- Pt4Se [P-421c]: GGA-PBEsol enthalpy of formation 0.14 eV atom⁻¹
- Rh8Ge [I4/mmm], -3% biaxial strain in the (110) plane: HISS DOS within ~0.2 eV of E$_F$ 0.801 states/eV per atom